Simulation summary

A neutral Ta vacancy in LaTa7O19 [P-6c2] (site 12l at 0.03 0.34 0.16, Ta-rich) was studied in r2SCAN meta-GGA, where its energy of formation with atoms fixed at their unrelaxed positions equals 20.58 eV and its total moment difference (final − initial) equals 1 μB.
A disordered solid solution of Ba3V1.5As0.5O8 [R-3m] was studied in r2SCAN meta-GGA, where its average V–O bond length equals 1.71 Å and its average As–O bond length equals 1.69 Å.
Within r²SCAN with HSE06 band edges, interstitial Mg in brannerite-type MgV2O6 [C2/m] (remark: further charges may be stable) is found to have a (+/2+) CTL above the VBM of 2.81 eV and a (+/2+) CTL below the CBM of 1.35 eV.
AgBiFe2O6(O2) [P1] was studied in r2SCAN meta-GGA, where its saturation magnetic polarisation Js equals 0.15 T.
Within HSE06 hybrid DFT, the RbAu(100) surface [Pm-3m] (terminated by half a layer of Au, with Rb beneath, from the bulk band edges) is found to have a VBM depth below vacuum of 4.52 eV.
Within r²SCAN with HSE06 band edges, a vacancy on the Li sublattice (VLi) in Li8TaNb7O24 [R3] (site 3a at 0 0 0, in the growth that favours it most) is found to have a defect formation energy at the valence band maximum (q = +2) of 0.35 eV and a defect formation energy at the valence band maximum (q = -1) of 3.21 eV.
Interstitial S in orpiment (As2S3) [P21/c] (in the growth that favours it most) was studied in r²SCAN+rVV10 with HSE06 band edges, where its defect formation energy at the valence band maximum (q = +2) equals -0.09 eV, its defect formation energy at the valence band maximum (q = +1) equals 0.60 eV, its defect formation energy at the valence band maximum (q = 0) equals 1.04 eV, its defect formation energy at the valence band maximum (q = -1) equals 3.77 eV and its defect formation energy at the valence band maximum (q = -2) equals 5.12 eV.
the La2Ni2Zn3Al(010) surface [Cm] (La2Ni2Zn3Al-terminated, with La2Ni2Zn3Al beneath) was studied in r2SCAN meta-GGA, where its isotropic surface stress f (tensile positive) equals 1.3 N/m.
Within r²SCAN+rVV10 with HSE06 band edges, Mg on Tb's site in Cs3Tb2DyS6 [C2/m] is found to have a non-4f unpaired-electron count for net charge +1 of 0.00, a non-4f unpaired-electron count for net charge 0 of 1 and a non-4f unpaired-electron count for net charge -1 of 0.00.
Within r²SCAN with HSE06 band edges, O vacancy in Y4Al2O9 [P21/c] (site 4e at 0.08 0.51 0.39) (remark: further charges may be stable) is found to have a number of unpaired spins in charge state +2 of 0.00, a number of unpaired spins in charge state +1 of 1 and a number of unpaired spins in charge state 0 of 0.00.
Within r²SCAN+rVV10 with HSE06 band edges, Co on Sb's site in CaAgSbTe3 [P21/m] (remark: further charges may be stable) is found to have a (2−/−) CTL above the VBM of 0.66 eV and a (2−/−) CTL below the CBM of 0.56 eV.
Within r²SCAN on a learned potential's paths, O migration by the vacancy mechanism in brookite TiO2 [Pbca] (charge: -2, path: the easiest) is found to have a migration barrier of 1.26 eV.